Computed values

We ran DFT-r2SCAN on Al6 Hf3 Ti4 Zr1 (space group Imm2, #44) and found that its D(E) averaged from about 0.4 eV below to about 0.4 eV above E$_F$ is 0.563 states/eV per atom and its ΔH$_{mix}$ relative to Hf$_2$Ti$_2$Al$_3$ (P6/mmm) and Zr$_2$Ti$_2$Al$_3$ (P6/mmm) is 0.532 meV per atom.